DFT results

(112)[1-10] symmetric tilt grain boundary in C11b MoSi2, pulled along its normal at 0 K with the lateral lattice held, 42-site bicrystal 4.5 Å across at its narrowest with boundaries 14 Å apart, 450 eV cutoff, strain counted from the clean bicrystal's length | r²SCAN | distance between the Mo-Si neighbours that the load stretches most (at 0% strain): 2.75 Å | radius of the largest void, to the nearest nucleus (at 0% strain): 2.3 Å